Au_Si near the SiO2/Si(001) interface, z = 3.6 Å into Si, with z = 0 at interface 1
functional: r2SCAN
remark: one site in one model
E_t − E_v (0/-1), Si: 0.30 eV

reaction HfCpCl3* + SiI3* → HfCpCl2* + SiClI3* on Si-terminated HfSi(210) (axes b < c < a)
functional: harmonic transition-state theory on r2SCAN+rVV10//rev-vdW-DF2
remark: the same calculation in rev-vdW-DF2 missed its lab check on barriers; an adsorbate has partly split; a pose with a barely broken bond is lower; the barrier may be too low, as DFT didn't follow the whole path
log10 of the reverse rate constant in s⁻¹ at 300 °C, per site at unit coverages: -0.2